barium zinc germanide Ba2ZnGe in Fm-3m, #225 / HSE06 / bulk modulus 27 GPa
Bi4Sb2Se3 in P-3m1, #164 / LDA / lowest optical phonon at the zone centre (negative if imaginary) -28.80 cm⁻¹